Computed values

crystal, theory, formation energy referenced to the C2/m phases of Ga2O3 and Al2O3 [meV per atom]
monoclinic AlGaO3, DFT-LDA, 1.678